hexagonal Y2Ni12P7 in P-6, #174 was studied in r²SCAN, where its clean-limit coherence length (r2SCAN) equals 918 nm, its clean-limit London penetration depth (r2SCAN) equals 118 nm, its r2SCAN-calculated λ × mean-squared phonon energy equals 206 meV² and its ω_log equals 17.2 meV. Within r²SCAN, orthorhombic Sc2SbO in Pmmn, #59 is found to have a clean-limit coherence length (r2SCAN) of 2260 nm, a clean-limit London penetration depth (r2SCAN) of 69 nm, a r2SCAN-calculated λ × mean-squared phonon energy of 271 meV² and an ω_log of 18.5 meV. Within r²SCAN, Hf5O2N5 in C2/m is found to have a clean-limit coherence length (r2SCAN) of 2362 nm, a clean-limit London penetration depth (r2SCAN) of 77 nm, a r2SCAN-calculated λ × mean-squared phonon energy of 783 meV² and an ω_log of 29.4 meV. Within r²SCAN, cubic HfZr3O in Pm-3m, #221 is found to have a clean-limit coherence length (r2SCAN) of 859 nm, a clean-limit London penetration depth (r2SCAN) of 51 nm, a λ⟨ω²⟩ of 173 meV² and an α²F-weighted log-average phonon energy from r2SCAN of 16.2 meV.